DFT results

BaTi(PO4)2 [C2/m], (101) surface by DFT-r2SCAN => surface energy γ 0.64 J/m^2
S₅SnSr₂ (041) surface [#18] by DFT-r2SCAN => surface energy γ 0.44 J/m^2
Er₂S₄Sr (001) surface [#62] by DFT-r2SCAN => surface energy γ 0.71 J/m^2
indium fluoride (011̄2) surface [#167] by DFT-r2SCAN => surface energy γ 0.78 J/m^2